First-principles data

We ran r2SCAN+rVV10 on the reaction GeH3SiH3(g) → GeH2SiH3* + H* (dissociative adsorption; GeH2SiH3 goes to the Si adatom and H to the Si rest atom) at an adatom and the nearest rest atom (bare Si and bare Si) on clean Si(111)-(2×2) with adatoms (A = 1.54 nm² per surface cell) and found that its TS distance between the Ge and Si atoms that become bonded is 3.18 Å, its TS distance between the H and Si atoms that become bonded is 1.82 Å, its TS bond length of the Ge–H bond that is cleaved is 1.75 Å and its lower bound on the imaginary frequency of the transition state is 374 cm-1.